amorphous In-Ga-Zn oxide (In:Ga:Zn = 3:1:1), O atom (bonded to 1 In and 2 Ga; 3.29 Å from the defect) at an O vacancy holding two H (charge 0; as two H on metals; the missing O was bonded to 2 In and 1 Ga; nearest metals In at 1.8 Å, Ga at 2.0 Å, In at 2.9 Å, Zn at 3.1 Å and In at 3.3 Å) by r²SCAN (remark: such values missed their lab check; a learned potential made the glass; includes a lasting rearrangement of the glass) => ¹⁷O C_Q 4.81 MHz, EFG asymmetry parameter η 0.26
amorphous ternary oxide containing gallium and zinc in a mole ratio of 1 to 2, Zn atom (bonded to 4 O at 1.93 to 2.13 Å), sample 4, generated by quenching, no defect introduced by LAK on r2SCAN geometries (remark: such values missed their lab check; a learned potential made the glass) => ⁶⁷Zn C_Q 17.1 MHz
Ga2O3 with an amorphous structure, O atom (bonded to 3 Ga; 2.84 Å from the defect) at an O vacancy (charge +2; the missing O was bonded to 3 Ga; nearest metals Ga at 2.2 Å, Ga at 2.5 Å, Ga at 2.5 Å, Ga at 3.0 Å and Ga at 3.6 Å) by r²SCAN (remark: not checked against measurements; a learned potential made the glass; without the cell's charged background, about 0.2 eV higher per unit of positive charge; with the core hole its sign may differ) => O 1s binding energy shift without final-state effects, relative to the O average in the defect-free film 0.77 eV, initial-state O 1s core-level shift (CLS) from the same atom's binding energy in the pristine structure 0.12 eV
uncoated ZrN(100) substrate, ordered monolayer of the carboxylic acid C13H26O2 (R-COOH → RCOO* + ½ H2, R = dodecyl), Γ = 4.77 molecules nm⁻², 1/cell by optB88-vdW on rev-vdW-DF2 geometries (remark: this kind of calculation missed its lab check; such changes were mostly too negative; noisy by about 0.05 eV) => work function difference (coated minus uncoated) 0.19 eV